Relaxed structures from a DFT study of Hf on Si's site next to Si on N's site in Si3N4 (P63/m); on the N site with 3 Si at 1.73 to 1.74 Å

They can include metastable forms, forms that only their symmetry keeps from distorting, and reference structures, such as a clean host or a free molecule. Many lattices were held, and may come from another functional. Learned potentials proposed many of the starting structures, and made any amorphous part.

A supercell with the defect (1 Hf, 95 N and 72 Si atoms, charge +3), relaxed in r2SCAN:
168
Lattice="0 -13.173 0 11.4082 -6.5865 0 -3.8027 6.5865 11.6245" pbc="T T T"
N 8.65 -15.383 0.724
Si 5.408 -14.708 0.724
Si 2.5 -14.301 0.727
Si 9.996 -14.297 0.723
N 5.159 -12.99 0.722
N 1.268 -11.334 0.729
N 9.048 -10.905 0.724
Si 7.211 -10.561 0.724
Si -0.219 -10.38 0.727
Si 9.18 -9.044 0.727
N 7.528 -8.865 0.728
N 4.821 -8.769 0.729
N 0 -8.711 0.726
Si 1.614 -8.067 0.729
Si 6.209 -7.734 0.73
Hf 10.74 -6.54 0.73
N 1.418 -6.356 0.731
N 5.169 -4.641 0.729
Si 3.602 -3.923 0.73
N 3.814 -2.211 0.727
N 0.963 -2.014 0.729
N 10.446 -17.674 2.148
N 10.077 -8.486 2.118
Si 7.816 -15.859 2.178
N 6.241 -15.145 2.175
N 2.398 -13.374 2.19
N 9.941 -13.337 2.16
Si 5.128 -12.06 2.186
Si 2.206 -11.653 2.207
Si 9.849 -11.629 2.225
N 6.569 -11.083 2.197
N 3.781 -10.973 2.163
Si 4.006 -9.256 2.184
N 2.416 -8.564 2.174
N 6.244 -6.797 2.174
Si 8.933 -5.493 2.211
Si 1.405 -5.431 2.189
Si 6.006 -5.074 2.183
N 0.02 -4.367 2.165
N 2.771 -4.379 2.181
N 7.599 -4.403 2.179
Si 0.284 -2.676 2.217
N 8.628 -15.364 3.622
Si 5.402 -14.703 3.637
Si 10.006 -14.32 3.629
N 5.178 -12.985 3.634
N 1.373 -11.205 3.647
N 8.995 -11.161 3.629
Si -0.204 -10.504 3.648
Si 7.383 -10.514 3.64
N -0.021 -8.78 3.596
N 4.825 -8.764 3.625
N 7.608 -8.8 3.59
Si 1.581 -8.108 3.632
Si 6.226 -7.746 3.635
N 1.397 -6.38 3.627
N 5.172 -4.632 3.628
Si 3.597 -3.913 3.641
N 3.81 -2.201 3.632
Si 9.176 -8.093 3.653
N 9.011 -6.387 3.701
N 1.026 -2.144 3.651
Si 2.452 -1.145 3.66
Si 5.176 -12.023 5.077
Si 2.217 -11.649 5.106
N 3.805 -10.973 5.078
N 6.588 -11.008 5.082
Si 4.011 -9.256 5.085
N 2.422 -8.558 5.076
N -1.42 -6.781 5.071
N 6.204 -6.797 5.081
Si 1.384 -5.431 5.087
Si 8.986 -5.423 5.13
Si -1.586 -5.056 5.094
Si 6.015 -5.073 5.083
N 0.005 -4.384 5.073
N 2.782 -4.408 5.084
N 7.604 -4.392 5.093
Si 0.211 -2.669 5.107
Si 7.816 -2.678 5.084
N -1.377 -1.974 5.082
N 6.235 -1.974 5.085
N 2.403 -0.2 5.101
N -1.02 2.18 5.09
N 8.626 -15.343 6.532
N 5.215 -12.971 6.519
N 8.981 -11.193 6.535
Si -0.208 -10.493 6.546
Si 7.394 -10.494 6.535
N 0 -8.778 6.529
N 4.821 -8.761 6.536
N 7.604 -8.778 6.535
Si 1.592 -8.105 6.534
Si 9.196 -8.104 6.547
Si -1.38 -7.737 6.526
Si 6.22 -7.74 6.539
N 1.403 -6.382 6.531
N 5.178 -4.617 6.533
Si 3.593 -3.915 6.536
Si 5.395 -1.521 6.536
N 1.372 -11.204 6.55
N 9.019 -6.381 6.568
N 1.016 -2.167 6.55
N 3.804 -2.199 6.553
Si 2.426 -1.155 6.552
Si 5.181 -12.011 7.953
N 3.8 -10.978 7.99
N 6.586 -10.993 7.99
Si 4.012 -9.264 7.985
N 2.433 -8.555 7.986
N -1.403 -6.783 7.978
N 6.187 -6.784 7.996
Si 1.372 -5.438 7.982
Si -1.586 -5.06 7.979
Si 6.021 -5.058 7.974
N 0.002 -4.385 7.995
N 2.785 -4.426 7.99
N 7.612 -4.385 8.01
Si 0.208 -2.669 8
Si 7.818 -2.67 7.976
N -1.383 -1.974 8.004
N 6.23 -1.976 8.002
N 2.403 -0.211 8.007
Si -2.415 1.158 8.007
Si 2.211 1.514 7.998
N -1.021 2.183 8
Si 7.401 -10.502 9.431
N 0.009 -8.785 9.446
N 4.825 -8.777 9.449
Si 1.6 -8.115 9.435
Si -1.349 -7.73 9.419
Si 6.202 -7.733 9.441
N 1.372 -6.397 9.43
N -2.429 -4.617 9.436
N 5.193 -4.578 9.441
Si 3.581 -3.931 9.431
Si -2.222 -1.52 9.45
Si 5.374 -1.507 9.428
N 5.209 0.199 9.383
Si -0.205 2.676 9.442
N -2.774 4.442 9.431
N 7.585 -8.779 9.477
N 1.022 -2.178 9.458
N 3.805 -2.216 9.491
Si 2.424 -1.16 9.451
N -2.403 0.207 9.463
N 1.369 1.956 9.455
Si 6.047 -5.042 10.847
N 6.644 -11.086 10.931
N 3.797 -10.989 10.902
Si 4.014 -9.272 10.893
N 2.438 -8.557 10.896
N -1.404 -6.787 10.89
N 6.139 -6.75 10.911
Si 1.325 -5.474 10.881
Si -1.597 -5.066 10.876
N 2.766 -4.498 10.875
N -0.021 -4.387 10.914
N 7.625 -4.366 10.916
Si 0.202 -2.671 10.899
N -1.387 -1.979 10.908
N 2.442 -0.21 10.91
Si 5.132 1.094 10.871
Si -2.397 1.158 10.899
Si 2.204 1.513 10.899
N -1.031 2.209 10.903
Si -3.518 3.912 10.864
N 6.275 -1.899 10.963
